{"compound": "Hf2OSe", "space_group": "R3m", "method": "DFT (r2SCAN)", "(ρλ)_ab [10⁻¹⁶ Ω m²]": 13.75, "bulk resistivity × MFP, c direction [10⁻¹⁶ Ω m²]": 21.30}
{"compound": "Zn4SSeTe2", "space_group": "P-42m", "method": "DFT (r2SCAN)", "volume [Å³ per atom]": 24.7}
{"compound": "ordered Sn0.5Si0.5Ge2N4", "space_group": "Pm", "method": "DFT (PBEsol)", "remark": "doubtful", "direction-averaged hole mass m_h (harmonic mean) [m_e]": 3.752}
{"compound": "TaMoPtNi", "space_group": "Pmmm", "method": "DFT (LDA)", "volume [Å³ per atom]": 14.1}